## trigonal Pt3Sb2 (#164)
DFT (r2SCAN) results
mean Bader charge (Pt): -0.58 e
mean Bader charge (Sb): 0.87 e

## cubic Rh2CuSi (#225)
DFT (r2SCAN) results
mean Bader charge (Rh): -0.53 e
mean Bader charge (Cu): 0.28 e
mean Bader charge (Si): 0.79 e

## orthorhombic V2Rh3Ir3 (#47)
DFT (r2SCAN) results
mean Bader charge (V): 1.36 e
mean Bader charge (Rh): -0.30 e
mean Bader charge (Ir): -0.60 e

## triclinic Mg2Pd6BAs (#2)
DFT (r2SCAN) results
mean Bader charge (Mg): 1.60 e
mean Bader charge (Pd): -0.54 e
mean Bader charge (B): 0.27 e
mean Bader charge (As): -0.24 e

## orthorhombic La3IrAg (#62)
DFT (r2SCAN) results
mean Bader charge (La): 1.19 e
mean Bader charge (Ir): -2.10 e
mean Bader charge (Ag): -1.46 e

## orthorhombic Bi2HfS5 (#63)
r2SCAN+rVV10 results
mean Bader charge (Bi): 1.45 e
mean Bader charge (Hf): 2.25 e
mean Bader charge (S): -1.03 e

## triclinic C6H17AsN2O5 (#2)
r2SCAN+rVV10 results
mean Bader charge (C): 0.29 e
mean Bader charge (H): 0.23 e
mean Bader charge (As): 2.81 e
mean Bader charge (O): -1.25 e
mean Bader charge (N): -1.08 e

## LaSc2Ni9 (R-3m)
DFT (r2SCAN) results
mean Bader charge (La): 1.35 e
mean Bader charge (Sc): 1.54 e
mean Bader charge (Ni): -0.49 e

## AuSn2 (R-3m)
DFT (r2SCAN) results
mean Bader charge (Au): -0.92 e
mean Bader charge (Sn): 0.46 e

## hexagonal V2GaN (#194)
DFT (r2SCAN) results
mean Bader charge (V): 1.18 e
mean Bader charge (Ga): -0.64 e
mean Bader charge (N): -1.71 e

## rhombohedral Li2HgZnF6 (#146)
DFT (r2SCAN) results
mean Bader charge (Li): 0.92 e
mean Bader charge (Hg): 1.33 e
mean Bader charge (Zn): 1.51 e
mean Bader charge (F): -0.78 e

## monoclinic Cs2Sc2ZrSe6 (#12)
r2SCAN+rVV10 results
mean Bader charge (Cs): 0.80 e
mean Bader charge (Sc): 1.81 e
mean Bader charge (Zr): 2.09 e
mean Bader charge (Se): -1.22 e

## TiVO4 (C2/m)
r2SCAN+U results
mean Bader charge (Ti): 2.40 e
mean Bader charge (V): 2.21 e
mean Bader charge (O): -1.15 e

## rhombohedral Ni5Cr(PO4)6 (#146)
r2SCAN+U results
mean Bader charge (Ni): 1.51 e
mean Bader charge (Cr): 2.21 e
mean Bader charge (P): 3.89 e
mean Bader charge (O): -1.38 e

## tetragonal InGaBi (#107)
r2SCAN+rVV10 results
mean Bader charge (In): 0.15 e
mean Bader charge (Ga): -0.04 e
mean Bader charge (Bi): -0.11 e

## monoclinic Tl2UO2F4 (#12)
r2SCAN+rVV10 results
mean Bader charge (Tl): 0.89 e
mean Bader charge (U): 3.14 e
mean Bader charge (O): -0.97 e
mean Bader charge (F): -0.74 e

## Dy5(BO3)2F9 (C2/c)
DFT (r2SCAN) results
mean Bader charge (Dy): 2.35 e
mean Bader charge (B): 2.42 e
mean Bader charge (O): -1.55 e
mean Bader charge (F): -0.81 e

## stibioclaudetite (SbAsO3) (#14)
r2SCAN+rVV10 results
mean Bader charge (Sb): 1.99 e
mean Bader charge (As): 1.79 e
mean Bader charge (O): -1.26 e

## tetragonal Ni12Sn3Sb (#123)
DFT (r2SCAN) results
mean Bader charge (Ni): -0.17 e
mean Bader charge (Sn): 0.57 e
mean Bader charge (Sb): 0.35 e

## orthorhombic Bi3NF6 (#57)
DFT (r2SCAN) results
mean Bader charge (Bi): 2.06 e
mean Bader charge (N): -1.46 e
mean Bader charge (F): -0.79 e

## Na2CaRuO4 (Imma)
DFT (r2SCAN) results
mean Bader charge (Na): 0.87 e
mean Bader charge (Ca): 1.52 e
mean Bader charge (Ru): 1.74 e
mean Bader charge (O): -1.25 e

## monoclinic C26H39Cl2DyN2O4 (#5)
r2SCAN+rVV10 results
mean Bader charge (N): -1.29 e
mean Bader charge (H): 0.03 e
mean Bader charge (Dy): 2.15 e
mean Bader charge (C): 0.21 e
mean Bader charge (O): -1.13 e
mean Bader charge (Cl): -0.76 e

## tetragonal Sr2CaPd4Sn3 (#115)
DFT (r2SCAN) results
mean Bader charge (Sr): 1.42 e
mean Bader charge (Ca): 1.31 e
mean Bader charge (Pd): -0.99 e
mean Bader charge (Sn): -0.06 e

## monoclinic C8H10 (#14)
r2SCAN+rVV10 results
mean Bader charge (C): -0.03 e
mean Bader charge (H): 0.03 e